non-crystalline HfO2 with 6.7 surface OH groups per square nanometer, SiH3Cl adsorbed, 1.19 nm² periodic slab, gas held at 10 Pa
functional: transition-state theory on HSE06-D3(BJ)//r2SCAN+rVV10
remark: not checked against measurements; one patch of a glass that a learned potential made
log10(θ) at adsorption-desorption equilibrium for the intact molecule, 250 °C, reactions ignored: -5.7

clean TiN(100) surface, Mo(CO)6 adsorbed on a full inhibitor layer of butyltrihydroxysilane (bound by Si(nBu)(OH)3 → SiC4H11O3* + ½ H2; 5.6 per nm²), less one molecule per cell,, 1.78 nm² periodic slab, gas held at 10 Pa
functional: transition-state theory on rev-vdW-DF2//r2SCAN+rVV10
remark: not checked against measurements; its electronic state is in doubt; with estimated vibrations
log10(θ) at adsorption-desorption equilibrium for the intact molecule, 250 °C, reactions ignored: -8.5

bare Cu(111) slab, HfCl4 adsorbed on a full inhibitor layer of octylphosphonic acid (bound by OctPO3H2 → PC8H18O3* + ½ H2; 5.4 per nm²), 1.48 nm² periodic slab, gas held at 10 Pa
functional: transition-state theory on r2SCAN+rVV10
remark: not checked against measurements; with estimated vibrations
log10(θ) at adsorption-desorption equilibrium for the intact molecule, 250 °C, reactions ignored: -10.2

bare W(110) slab, dimethylbis(methylcyclopentadienyl)hafnium adsorbed on a full inhibitor layer of acetic acid (bound by AcOH → C2H3O2* + ½ H2; 7.4 per nm²), 1.48 nm² periodic slab, gas held at 10 Pa
functional: transition-state theory on optB88-vdW//r2SCAN+rVV10
remark: not checked against measurements; its electronic state is in doubt; with estimated vibrations
log10(θ) at adsorption-desorption equilibrium for the intact molecule, 250 °C, reactions ignored: -9.4

amorphous SiO2 with 4.1 OH per nm², MoO2Cl2 adsorbed on a full inhibitor layer of octylphosphonic acid (bound by OctPO3H2 + OH* → PC8H18O3* + H2O; 4.1 per nm²), 1.45 nm² cell, gas at 10 Pa
functional: transition-state theory on optB88-vdW//r2SCAN+rVV10
remark: not checked against measurements; one patch of a glass that a learned potential made; the slab has a lower form; with estimated vibrations
log10(θ) at adsorption-desorption equilibrium for the intact molecule, 400 °C, reactions ignored: -8.6

bare Ru(0001) slab, bis(cyclopentadienyl)dimethylhafnium adsorbed on a full inhibitor layer of (dimethylamino)trimethylsilane (bound by SiMe3(NMe2) → SiC5H14N* + ½ H2; 1.9 per nm²), 1.57 nm² periodic slab, gas held at 10 Pa
functional: transition-state theory on rev-vdW-DF2//r2SCAN+rVV10
remark: not checked against measurements; with estimated vibrations
log10(θ) at adsorption-desorption equilibrium for the intact molecule, 250 °C, reactions ignored: -9.6